h-boron nitride, defect pair of interstitial H and a B monovacancy, at the measured lattice, charge -1, spin 1/2, about C2v symmetry, nucleus: B with 3 N at 1.39 to 1.47 Å, 1.39 Å from the atom with the most spin, mean of 2 alike by PBEsol on HSE06 geometries → ¹¹B isotropic HFCC -4.94 MHz, dipolar hyperfine coupling T of ¹¹B (A∥ = a_iso + 2T) 3.08 MHz, CQ(¹¹B) 3.33 MHz, atomic spin population (Voronoi partitioning) 0.000 electrons
4H-silicon carbide, defect pair of interstitial H and a B atom occupying a C lattice site, 4H polytype, charge -1, spin 1/2, on the quasi-cubic site of C, about Cs symmetry, nucleus: B with 1 H at 1.31 Å and 4 Si at 1.93 to 1.99 Å, part of the defect, 1.31 Å from the atom with the most spin by r²SCAN on HSE06 geometries (remark: this charge is never the stable one; rough, as it's sensitive to the k-mesh; in a test radical the isotropic part was over 25% off the all-electron value) → ¹¹B isotropic HFCC 19.9 MHz, dipolar hyperfine coupling T of ¹¹B (A∥ = a_iso + 2T) 2.97 MHz
monoclinic hafnium oxide, interstitial B, charge -2, spin 1/2, about C1 symmetry, nucleus: B with 1 O at 1.48 Å and 5 Hf at 2.26 to 2.83 Å, part of the defect and with the most spin by PBEsol on HSE06 geometries (remark: this charge is never the stable one) → ¹¹B isotropic HFCC 26.7 MHz, dipolar hyperfine coupling T of ¹¹B (A∥ = a_iso + 2T) 24.3 MHz, CQ(¹¹B) -2.23 MHz, atomic spin population (Voronoi partitioning) 0.403 electrons
silicon, defect pair of a substitutional B dopant and a substitutional Al dopant, charge -1, spin 1/2, about C3v symmetry, nucleus: B with 3 Si at 2.04 Å and 1 Al at 2.28 Å, part of the defect and with the most spin by r²SCAN on HSE06 geometries (remark: probably depends on the cell's size; in a test radical the isotropic part was over 25% off the all-electron value) → ¹¹B isotropic HFCC 28.0 MHz, dipolar hyperfine coupling T of ¹¹B (A∥ = a_iso + 2T) 12.5 MHz
aluminum nitride, defect pair of an Al monovacancy and a B atom occupying an Al lattice site, charge 0, spin 3/2, about C1 symmetry, nucleus: B with 4 N at 1.59 to 1.67 Å, part of the defect, 1.59 Å from the atom with the most spin by DD-PBE0 on HSE06 geometries → ¹¹B isotropic HFCC -7.59 MHz, dipolar hyperfine coupling T of ¹¹B (A∥ = a_iso + 2T) 0.89 MHz, CQ(¹¹B) -0.33 MHz, atomic spin population (Voronoi partitioning) -0.011 electrons
α-quartz silica, defect pair of a N atom occupying an O lattice site and a B atom occupying a Si lattice site, charge -1, spin 1/2, about C1 symmetry, nucleus: B with 3 O at 1.47 Å and 1 N at 1.53 Å, part of the defect, 1.53 Å from the atom with the most spin by r²SCAN on HSE06 geometries (remark: in a test radical the isotropic part was over 25% off the all-electron value) → ¹¹B isotropic HFCC -25.8 MHz, dipolar hyperfine coupling T of ¹¹B (A∥ = a_iso + 2T) 2.68 MHz
beta-Si3N4 (P63/m), B on Si's site next to C on N's site, charge -1, spin 1/2, on the N site with 3 Si at a mean 1.73 Å, about Cs symmetry, nucleus: B with 3 N at 1.62 Å and 1 C at 1.64 Å, part of the defect, 1.64 Å from the atom with the most spin by DD-PBE0 on HSE06 geometries → ¹¹B isotropic HFCC -24.7 MHz, dipolar hyperfine coupling T of ¹¹B (A∥ = a_iso + 2T) 1.45 MHz, CQ(¹¹B) -1.12 MHz, atomic spin population (Voronoi partitioning) -0.003 electrons
zinc blende SiGe, defect pair of a Si monovacancy and a B atom occupying a Ge lattice site, an ordered alloy, charge 0, spin 1/2, about Cs symmetry, nucleus: B with 3 Si at 2.03 Å, part of the defect, 4.38 Å from the atom with the most spin by PBEsol on HSE06 geometries → ¹¹B isotropic HFCC 0.88 MHz, dipolar hyperfine coupling T of ¹¹B (A∥ = a_iso + 2T) 0.84 MHz, CQ(¹¹B) 3.13 MHz, atomic spin population (Voronoi partitioning) 0.009 electrons